First-principles data

When lanthanum platinum bismuthide (LaPtBi) in P6_3mc is calculated with MACE-MPA-0 (machine-learned potential), the minimum optical phonon frequency ω_min at the Γ point (imaginary modes negative) is 49.55 cm^-1.
When SrGe2I6 in C2/m is calculated with rev-vdW-DF2, the minimum optical phonon frequency ω_min at the Γ point (imaginary modes negative) is 24.51 cm^-1.
When Hf4NbC2N3 in I4mm is calculated with PBEsol, the minimum optical phonon frequency ω_min at the Γ point (imaginary modes negative) is 89.37 cm^-1.
We ran SevenNet-l3i5 (machine-learned potential) on LaPdMnGe2 in I-4m2 and found that its minimum optical phonon frequency ω_min at the Γ point (imaginary modes negative) is 69.95 cm^-1.
When Pt5Cu4 in I4/mmm is calculated with MEAM (force field), the minimum optical phonon frequency ω_min at the Γ point (imaginary modes negative) is 71.15 cm^-1.
When YLuS3 in Cmcm is calculated with PBEsol, the minimum optical phonon frequency ω_min at the Γ point (imaginary modes negative) is 52.73 cm^-1.
When KBiSe2 in R3m is calculated with PBEsol, the minimum optical phonon frequency ω_min at the Γ point (imaginary modes negative) is 67.55 cm^-1.
When Sc2RuGeSi in C2/m is calculated with PET-OMat-S (machine-learned potential), the minimum optical phonon frequency ω_min at the Γ point (imaginary modes negative) is 103.0 cm^-1.
We ran PBEsol on IrNiGe2 in Pmc2_1 and found that its minimum optical phonon frequency ω_min at the Γ point (imaginary modes negative) is 91.35 cm^-1.
When Ca2AuGa in P4/mmm is calculated with r2SCAN, the minimum optical phonon frequency ω_min at the Γ point (imaginary modes negative) is 74.52 cm^-1.
We ran MACE-MPA-0+D3(BJ) (machine-learned potential) on CaInO2Cl in C2/m and found that its minimum optical phonon frequency ω_min at the Γ point (imaginary modes negative) is 64.11 cm^-1.
We ran PET-MAD-S 1.6+D3(BJ) (machine-learned potential) on Li2TeI6 in R-3 and found that its minimum optical phonon frequency ω_min at the Γ point (imaginary modes negative) is 54.26 cm^-1.
We ran PBEsol on MgAuZn2 in I4/mmm and found that its minimum optical phonon frequency ω_min at the Γ point (imaginary modes negative) is 108.7 cm^-1.
When CaLaNiCu in Amm2 is calculated with SevenNet-l3i5 (machine-learned potential), the minimum optical phonon frequency ω_min at the Γ point (imaginary modes negative) is 72.31 cm^-1.
We ran MACE-MPA-0 (machine-learned potential) on SrCo2Ga2 in P4/nmm and found that its minimum optical phonon frequency ω_min at the Γ point (imaginary modes negative) is 67.58 cm^-1.
We ran SevenNet-0 (machine-learned potential) on InAl2P2Sb in P3m1 and found that its minimum optical phonon frequency ω_min at the Γ point (imaginary modes negative) is 51.43 cm^-1.
We ran MACE-MPA-0 (machine-learned potential) on Fe3CoNi3 in R3m and found that its minimum optical phonon frequency ω_min at the Γ point (imaginary modes negative) is 54.41 cm^-1.
We ran PBEsol on Li4IrO4 in I4/m (remark: not the ground state) and found that its minimum optical phonon frequency ω_min at the Γ point (imaginary modes negative) is 176.8 cm^-1.
We ran PBEsol on HfRhAl in Pnma and found that its minimum optical phonon frequency ω_min at the Γ point (imaginary modes negative) is 43.22 cm^-1.
When Sc3RuGa2Al3 in P-62m is calculated with MACE-MPA-0 (machine-learned potential), the minimum optical phonon frequency ω_min at the Γ point (imaginary modes negative) is 110.9 cm^-1.
We ran PET-OMat-S (machine-learned potential) on BaSrCdAs2 in Cmc21 and found that its minimum optical phonon frequency ω_min at the Γ point (imaginary modes negative) is 58.67 cm^-1.
We ran PBEsol on Ti2MoSb in P4/mmm and found that its minimum optical phonon frequency ω_min at the Γ point (imaginary modes negative) is 134.0 cm^-1.
When Ru4FeIr4 in I4/mmm is calculated with PET-OMat-S (machine-learned potential), the minimum optical phonon frequency ω_min at the Γ point (imaginary modes negative) is 111.2 cm^-1.
When MgMnRhPt in F-43m is calculated with PBEsol, the minimum optical phonon frequency ω_min at the Γ point (imaginary modes negative) is 148.4 cm^-1.
When V5Mo7 in C2/m is calculated with PET-OMAD-S (machine-learned potential), the minimum optical phonon frequency ω_min at the Γ point (imaginary modes negative) is 110.0 cm^-1.
We ran SevenNet-0 (machine-learned potential) on Cs2CuMnCl6 in I4/mmm and found that its minimum optical phonon frequency ω_min at the Γ point (imaginary modes negative) is 37.01 cm^-1.
When Mn5Fe in Cmmm is calculated with MACE-MPA-0 (machine-learned potential), the minimum optical phonon frequency ω_min at the Γ point (imaginary modes negative) is 66.18 cm^-1.
We ran MACE-MPA-0 (machine-learned potential) on Sr2NiGe in R3m and found that its minimum optical phonon frequency ω_min at the Γ point (imaginary modes negative) is 73.54 cm^-1.
When Au2PdSn in I-4m2 is calculated with PBEsol, the minimum optical phonon frequency ω_min at the Γ point (imaginary modes negative) is 59.27 cm^-1.
We ran rVV10 on Ga2TeS in P6_3mc and found that its minimum optical phonon frequency ω_min at the Γ point (imaginary modes negative) is 17.14 cm^-1.
When CoPt5 in P-62m is calculated with MEAM (force field), the minimum optical phonon frequency ω_min at the Γ point (imaginary modes negative) is 85.55 cm^-1.
When InGa2B2Sb5 in R3m is calculated with MACE-MPA-0 (machine-learned potential), the minimum optical phonon frequency ω_min at the Γ point (imaginary modes negative) is 30.43 cm^-1.